Calculated properties

With r²SCAN+rVV10, we obtain for TlGeTa2Te2 (space group P63/mmc) a density of 9.85 g/cc, an energy above the convex hull of competing phases of 201 meV/atom, a cohesive energy (E_coh) of 4.90 eV per atom and a DOS(EF) of 0.54 per eV per atom. Calculations on TaCu3Po4 (space group P-43m) with r²SCAN+rVV10 yield a density of 9.14 g/cc and a cohesive energy (E_coh) of 3.85 eV per atom. With r²SCAN, we obtain for Sc12Ti12Ta8C31 (space group Pm-3m) a density of 6.83 g/cc, an energy above the convex hull of competing phases of 38 meV/atom, a cohesive energy (E_coh) of 7.24 eV per atom and a DOS(EF) of 0.14 per eV per atom. With r²SCAN, we obtain for ordered TiGe1.5Si0.5 (space group C2221) a density of 6.16 g/cc, an energy above the convex hull of competing phases of 77 meV/atom, a cohesive energy (E_coh) of 4.69 eV per atom and a DOS(EF) of 0.35 per eV per atom. Calculations on In6WO12 (space group R-3) with r²SCAN yield a density of 7.55 g/cc, an energy above the convex hull of competing phases of 7 meV/atom and a cohesive energy (E_coh) of 4.89 eV per atom. With r²SCAN, we obtain for ordered CsIn0.5Ga0.5F3 (space group R3) a density of 4.55 g/cc, an energy above the convex hull of competing phases of 57 meV/atom and a cohesive energy (E_coh) of 3.96 eV per atom. Calculations on CsRh6Te2 (space group P4/mmm) with r²SCAN+rVV10 yield a density of 8.94 g/cc, an energy above the convex hull of competing phases of 87 meV/atom, a cohesive energy (E_coh) of 4.78 eV per atom and a DOS(EF) of 0.77 per eV per atom. With r²SCAN, we obtain for Er6NiAl5O18 (space group P-1) a density of 8.17 g/cc and an energy above the convex hull of competing phases of 15 meV/atom. Calculations on LaBe12Si (space group Fm-3c) with r²SCAN yield a density of 3.11 g/cc, an energy above the convex hull of competing phases of 80 meV/atom, a cohesive energy (E_coh) of 3.94 eV per atom and a DOS(EF) of 0.12 per eV per atom. With r²SCAN, we obtain for Ti3O (space group Pmma) a density of 4.96 g/cc, an energy above the convex hull of competing phases of -20 meV/atom, a cohesive energy (E_coh) of 5.75 eV per atom and a DOS(EF) of 0.45 per eV per atom. With r²SCAN, we obtain for Co5Rh6Ge (space group P-3m1) a density of 10.65 g/cc, an energy above the convex hull of competing phases of 148 meV/atom, a cohesive energy (E_coh) of 5.00 eV per atom and a DOS(EF) of 0.98 per eV per atom. With r²SCAN, we obtain for spinel Y2MgSe4 a density of 4.37 g/cc, an energy above the convex hull of competing phases of 2 meV/atom and a cohesive energy (E_coh) of 4.85 eV per atom. With r²SCAN, we obtain for ScAs5O14 (space group P21) a density of 3.77 g/cc, an energy above the convex hull of competing phases of 33 meV/atom and a cohesive energy (E_coh) of 4.46 eV per atom. With PBEsol, we obtain for Sc9Sb3N8 (space group P-3m1) a density of 5.28 g/cc, an energy above the convex hull of competing phases of 37 meV/atom and a DOS(EF) of 0.14 per eV per atom. Calculations on Sc3SiB6 (space group Pmma) with r²SCAN yield a density of 3.47 g/cc, a cohesive energy (E_coh) of 6.14 eV per atom and a DOS(EF) of 0.281 per eV per atom. Calculations on SnIrI5 (space group P21) with r²SCAN yield a density of 5.27 g/cc, an energy above the convex hull of competing phases of -1 meV/atom and a cohesive energy (E_coh) of 2.74 eV per atom. With r²SCAN, we obtain for PbB2O4 (space group Ama2) a density of 6.99 g/cc, an energy above the convex hull of competing phases of 91 meV/atom and a cohesive energy (E_coh) of 5.97 eV per atom. Experimentally, PbB2O4 (phase not stated) has a density of 5.598 g/cm³. Calculations on Hf2PN2 (space group P63/mmc) with r²SCAN yield a density of 9.54 g/cc, an energy above the convex hull of competing phases of 103 meV/atom, a cohesive energy (E_coh) of 6.65 eV per atom and a DOS(EF) of 0.30 per eV per atom. With r²SCAN+rVV10, we obtain for Sc5SnB8Sb (space group P3m1) a density of 4.80 g/cc, an energy above the convex hull of competing phases of 103 meV/atom, a cohesive energy (E_coh) of 5.97 eV per atom and a DOS(EF) of 0.37 per eV per atom. Calculations on SrCa8N6 (space group C2/m) with r²SCAN yield a density of 3.11 g/cc and a cohesive energy (E_coh) of 4.04 eV per atom. Calculations on Ho2Te3 (space group C2/m) with r²SCAN+D4 yield a density of 6.90 g/cc and an energy above the convex hull of competing phases of 55 meV/atom. With r²SCAN, we obtain for Mn3VN4 (space group Pm-3m) a density of 6.19 g/cc, an energy above the convex hull of competing phases of 47 meV/atom, a cohesive energy (E_coh) of 4.92 eV per atom and a DOS(EF) of 0.55 per eV per atom. With r²SCAN, we obtain for Zr3Ge2O10 (space group I41/a) a density of 5.97 g/cc, an energy above the convex hull of competing phases of 35 meV/atom and a cohesive energy (E_coh) of 6.50 eV per atom. With r²SCAN, we obtain for Ba8O(O2)7 (space group C2/m) a density of 5.66 g/cc, an energy above the convex hull of competing phases of 4 meV/atom and a cohesive energy (E_coh) of 4.70 eV per atom. With r²SCAN, we obtain for Zr7Sn16TcO48 (space group P-31m) a density of 6.47 g/cc, an energy above the convex hull of competing phases of 108 meV/atom and a cohesive energy (E_coh) of 5.56 eV per atom. With r²SCAN+rVV10, we obtain for Mg5Al2Te8 (space group I-4m2) a density of 4.04 g/cc, an energy above the convex hull of competing phases of 30 meV/atom and a cohesive energy (E_coh) of 3.28 eV per atom. Calculations on BaBeSi (space group P63/mmc) with r²SCAN+rVV10 yield a density of 4.00 g/cc, an energy above the convex hull of competing phases of 127 meV/atom, a cohesive energy (E_coh) of 3.89 eV per atom and a DOS(EF) of 0.34 per eV per atom. With r²SCAN, we obtain for Li6YSb3 (space group R-3m) a density of 4.16 g/cc, an energy above the convex hull of competing phases of 6 meV/atom and a cohesive energy (E_coh) of 3.00 eV per atom. Calculations on Na7Ba4CaMg4SiO4(PO4)7 (space group P1) with r²SCAN yield a density of 3.91 g/cc, an energy above the convex hull of competing phases of 6 meV/atom and a cohesive energy (E_coh) of 5.43 eV per atom. Calculations on Ca10Sb2Te7 (space group I-4m2) with r²SCAN+rVV10 yield a density of 4.15 g/cc and a cohesive energy (E_coh) of 4.09 eV per atom. Calculations on Ti9N10 (space group R-3m) with r²SCAN yield a density of 5.26 g/cc, a cohesive energy (E_coh) of 6.50 eV per atom and a DOS(EF) of 0.433 per eV per atom. With r²SCANh, we obtain for AuGa15As15I (space group Cm) a density of 5.56 g/cc and an energy above the convex hull of competing phases of 68 meV/atom.